DFT results

We ran MACE-MPA-0 (machine-learned potential) on RbTlTeSe4 [Cm] and found that its atomic volume is 33 Å3/atom.
When tetragonal YSc2InN4 [P4/mmm] (+2% biaxial strain parallel to (001)) is calculated with MACE-MPA-0 (machine-learned potential), the elastic strain energy is 11.22 meV per atom and the direction-averaged in-plane stress σip (positive for tension) is 6.704 GPa.